Simulation summary

Q: What does transition-state theory on r2SCAN+rVV10 (no better than guessing on published processes) give for the initial uptake of tricarbonyl(trimethylenemethane)ruthenium with no inhibitor on bare WC(0001), ending in W versus amorphous SiO2 with 4.1 OH per nm² (precursor partial pressure 10 Pa) (remark: this method missed its lab check on sticking probabilities; first steps on ideal surfaces, not a film's selectivity; one patch of a glass that a learned potential made; the reference surface relaxed to a lower form; the slab has a lower form; this approach missed its lab check on selectivity; uptake on WC(0001) may be too high)?
A: The log10 of the uptake rate on WC(0001) over that on SiO2 (150 °C) is 7.6.